Crystal & Space group & Case & Method & Remark & Result \\
\hline
Co₄Ga₆NiPt & I4/mmm & at p = 10 GPa & HISS & - & density of states within about 0.4 eV of the Fermi level 0.170 states/eV per atom \\
BGaAl3As5 & Imm2 & - & SevenNet-0 (machine-learned potential) & - & volume 21.4 Å³ per atom \\
C₂Nb₃ & P4/mbm & constrained to the Nb₃B₂ lattice & PBEsol & without LO-TO splitting & highest zone-center phonon 514 cm⁻¹ \\
Br₆CsGeSb & P312 & constrained to the CsSnSbBr₆ lattice & r²SCAN0 & - & computed band gap 4.12 eV \\